First-principles data

MgLu2O4 (Cmce, No. 64); r2SCAN0; calculated band gap E_g 6.6 eV